With HSE06 ΔSCF on r2SCAN+rVV10 geometries, we obtain for an O atom (bonded to C, and to Hf of the surface) of intact adsorbed HCOOH on hydroxylated m-HfO2(-111) surface with terminal OH, bridging OH and H2O coverages of 2.3, 2.3 and 2.3 nm⁻² (adsorbed at an areal density of 0.76/nm²) (remark: its lab check passed, but had no case like this; at best metastable, as a reacted form is lower) a core-level O 1s binding energy (from the vacuum level of the adsorbate-free surface, calibrated to one measured line) of 537.38 eV and a core-level O 1s binding-energy shift (relative to the substrate's own line) of 2.66 eV.
Calculations on a surface O atom (bonded to H and 2 Al, and to Mg of the adsorbate; 0.1 Å above the adsorbate-free surface's top heavy atom) beside the adsorbed product of the step O-H* + O-Mg(C5H5)* → (O)2Mg* + CpH (earlier: MgCp2 binds at O-H and loses Cp as CpH) on hydroxylated α-Al2O3 (0001) facet with bridge-bonded OH at a surface concentration of 15.3/nm² (adsorbed at an areal density of 0.73/nm²) with PBEsol ΔSCF on r2SCAN+rVV10 geometries (remark: its lab check passed, but had no case like this; the product may have lower forms) yield a core-level O 1s binding energy (from the vacuum level of the adsorbate-free surface, calibrated to one measured line) of 536.65 eV and a core-level O 1s binding-energy shift (relative to the substrate's own line) of 2.31 eV.
With PBEsol ΔSCF on r2SCAN+rVV10 geometries, we obtain for a surface O atom (bonded to H and Zr, and to Hf of the adsorbate; 0.3 Å above the adsorbate-free surface's top heavy atom) beside intact adsorbed Hf(NEtMe)4 on ZrO2(-111) (monoclinic, hydroxylated, bridging OH at 4.5 nm⁻²) (adsorbed at an areal density of 0.75/nm²) (remark: its lab check passed, but had no case like this; at best metastable, as a reacted form is lower; a bond of the surface opens) a core-level O 1s binding energy (from the vacuum level of the adsorbate-free surface, calibrated to one measured line) of 536.21 eV and a core-level O 1s binding-energy shift (relative to the substrate's own line) of 1.38 eV.
Calculations on a surface O atom (bonded to H and Si, and to Hf of the adsorbate; donating an H bond to O; 3.8 Å below the adsorbate-free surface's top heavy atom) beside reacted Hf(OMe)4 (turned into C4H13HfO4 (with H from the slab, on O)) on amorphous SiO2 with surface densities of 2.1 OSi(CH3)3 and 2.1 OH per nm² (adsorbed at an areal density of 0.69/nm²) with PBEsol ΔSCF on r2SCAN+rVV10 geometries (remark: its lab check passed, but had no case like this; one small patch, and a learned potential made the glass; the surface is metastable, as it has a lower form; other products may be lower) yield a core-level O 1s binding energy (from the vacuum level of the adsorbate-free surface, calibrated to one measured line) of 538.29 eV and a core-level O 1s binding-energy shift (relative to the substrate's own line) of 0.74 eV.
Calculations on an O atom (in C11H18OTi; bonded to C and Ti) of the adsorbed product of the step O-H* + O-Ti(C5Me5)(OMe)2* → (O)2Ti(C5Me5)(OMe)* + MeOH (earlier: Ti(C5Me5)(OMe)3 binds at O-H and loses OMe as MeOH) on surface-hydroxylated anatase TiO2(001) (4.7 OH_t/nm²) (adsorbed at an areal density of 0.78/nm²) with HSE06 ΔSCF on r2SCAN+rVV10 geometries (remark: its lab check passed, but had no case like this; the real surface's full reconstruction is left out; the product may have lower forms) yield a core-level O 1s binding energy (from the vacuum level of the adsorbate-free surface, calibrated to one measured line) of 536.80 eV and a core-level O 1s binding-energy shift (relative to the substrate's own line) of 1.05 eV.
Calculations on a surface O atom (bonded to 3 Zn, and to Zn of the adsorbate; level with the adsorbate-free surface's top heavy atom) beside the adsorbed product of the step O-H* + ZnMe2 → O-ZnMe* + CH4 on hydroxylated wurtzite ZnO(0001) (5.6 bridging OH/nm²) (adsorbed at an areal density of 0.92/nm²) with HSE06 ΔSCF on r2SCAN+rVV10 geometries (remark: its lab check passed, but had no case like this; the slab has an unscreened polarization field; the slab's own field lowers the top's lines by roughly 0.2 eV against the substrate's; the product may have lower forms) yield a core-level O 1s binding energy (from the vacuum level of the adsorbate-free surface, calibrated to one measured line) of 532.59 eV and a core-level O 1s binding-energy shift (relative to the substrate's own line) of -0.52 eV.
Calculations on a surface O atom (bonded to H and 2 La, and to Zr of the adsorbate; level with the adsorbate-free surface's top heavy atom) beside the adsorbed product of the step O-H* + O-Zr(NEtMe)3* → (O)2Zr(NEtMe)2* + HNEtMe (earlier: Zr(NEtMe)4 binds at O-H and loses NEtMe as HNEtMe) on hydroxylated hexagonal La2O3(0001), with 10.0 OH per nm² (coverage 0.83 per nm²) with HSE06 ΔSCF on r2SCAN+rVV10 geometries (remark: its lab check passed, but had no case like this; one of several forms of this termination; the surface is metastable, as it has a lower form; the product may have lower forms; a little less sure, as it converged slowly) yield a core-level O 1s binding energy (from the vacuum level of the adsorbate-free surface, calibrated to one measured line) of 534.78 eV.
With r2SCAN ΔSCF on r2SCAN+rVV10 geometries, we obtain for an O atom (bonded to 3 Ir of the surface) of the adsorbed product of the step MoO2Cl2 → MoOCl2* + O* on clean Ir(111) (adsorbed at an areal density of 0.98/nm²) (remark: its lab check passed, but had no case like this; the product may have lower forms) a core-level O 1s binding energy (from the Fermi level, calibrated to one measured line) of 530.10 eV.
With r2SCAN ΔSCF on r2SCAN+rVV10 geometries, we obtain for an O atom (in CO; bonded to C) of reacted Mo(CO)6 (split into C5MoO5 (on N and Si) and CO (on N and Si)) on clean β-Si3N4(0001) surface (adsorbed at an areal density of 0.67/nm²) (remark: its lab check passed, but had no case like this; the surface is metastable, as it has a lower form; other products may be lower; less sure, as electrons probably drifted into a level that the hole pulls down) a core-level O 1s binding energy (from the vacuum level of the adsorbate-free surface, calibrated to one measured line) of 536.65 eV.
Calculations on a surface O atom (bonded to 3 Ti, and to Si of the adsorbate; 0.2 Å above the adsorbate-free surface's top heavy atom) beside the adsorbed product of the step O-H* + Si2Cl6 → O-Si(SiCl3)Cl2* + HCl (SiCl3 = trichlorosilyl) on TiN(111), with a full layer of O in the places of the next N, and H on one O in three (coverage 1.08 per nm²) with PBEsol ΔSCF on r2SCAN+rVV10 geometries (remark: its lab check passed, but had no case like this; an idealized termination; the product may have lower forms) yield a core-level O 1s binding energy (from the Fermi level, calibrated to one measured line) of 532.20 eV.
Calculations on an O atom (bonded to 1 C at 1.30 Å, 1 Ti at 2.08 Å and 1 Zr at 2.18 Å; bonded to the added C; 1.7 Å into the monoclinic ZrO2(010) from the electrode's outer plane) at interstitial C (1.3 Å outside the electrode's outer plane) in a stack of O-enriched TiN(001)/monoclinic ZrO2(010)/TiN(001) heterostructure (O excess of 5.5 nm⁻²) with PBEsol ΔSCF on r2SCAN geometries (remark: atoms' shifts narrowly missed their lab check; one small model of the interface; the oxide's binding energies are probably too high) yield a core-level O 1s binding energy (from the Fermi level, calibrated to one measured line) of 532.54 eV.
Calculations on a surface O atom (bonded to Ge, and to Ta of the adsorbate; level with the adsorbate-free surface's top heavy atom) beside the adsorbed product of the step O-H* + Ta(NMe2)5 → O-Ta(NMe2)4* + HNMe2 on Ge(100)-(2×1), with one OH and one H on each dimer, and every OH on the same side of the row (coverage 0.78 per nm²) with r2SCAN ΔSCF on r2SCAN+rVV10 geometries (remark: its lab check passed, but had no case like this; the product may have lower forms) yield a core-level O 1s binding energy (from the vacuum level of the adsorbate-free surface, calibrated to one measured line) of 534.38 eV.